Q: What does HSE06 give for ZrPt2S6 [C2/m]?
A: The calculated energy band gap is 1.7 eV.